According to N12, Ag2Ga9Mg3 (C2/m) (remark: doubtful) has a N(E) within ~0.4 eV of EF of 0.292 states/eV per atom.

According to DFT-PBEsol, CoNi2Pt (I4/mmm) has an elastic stiffness c12 of 194.6 GPa, an elastic stiffness c13 of 194.4 GPa, an elastic stiffness c33 of 335.6 GPa, an elastic stiffness c44 of 143.4 GPa, a maximum local spin moment of 1.804 μB and a Hill-averaged Poisson ratio of 0.306.

At the TASK level, Mg5STeSe3 (Cm) shows a CBM effective mass of 0.42 m_e.

According to r2SCAN+rVV10, a neutral O vacancy defect (VO) (site 11 of 12) in Bi3Fe3O12PbTi (P1) (40-atom cell, from the pure elements) (remark: not the ground state) has an E_form of 3.77 eV.